First-principles data

| formula | symmetry | system | method | remark | density of states within about 0.2 eV of the Fermi level [states/eV per atom] |
|---|---|---|---|---|---|
| SrPdP | P63/mmc | (11-20) surface, 10.2 Å film | PBEsol | - | 0.701 |
| IrLaNi₂ | R3m, #160 | (112̄0)-oriented surface, 8.4-Å-thick slab | HSE06 | - | 0.480 |
| STeW | F4̄3m, #216 | (001)-oriented surface, 10.2-Å-thick slab | r2SCAN+D3(BJ) | - | 0.539 |
| Pd₄Sn | Fdd2, #43 | (100)-oriented surface, 4.8-Å-thick slab | r2SCAN | doubtful: the cells may differ in a second way, such as a distortion that only some of them made, so their differences needn't come from the stated change | 0.641 |
| PtRh₂Ru | I4/mmm, #139 | (100)-oriented surface, 3.8-Å-thick slab | HISS+SOC | - | 0.784 |
| In₈Sn | I4/mmm, #139 | (110)-oriented surface, 13.6-Å-thick slab | PBEsol | doubtful | 0.447 |
| CaSi₂SrZn₂ | P3̄m1, #164 | - | HISS | - | 0.091 |
| AgIr₂Mg₆ | P3̄m1, #164 | - | r2SCAN+SOC | - | 0.405 |